Computed values

Task: estimate the DFT (r2SCAN) result for C at a vacancy of Cu near Cu on Al's site in Cu2Al3 intermetallic in P-3m1 (replacing one 1a Al atom) (remark: may depend on the cell's size).
Answer: point-defect relaxation volume from a 180-site supercell calculation -4.9 Å3 and distance from the point-defect atom to the closest aluminum atom 1.92 Å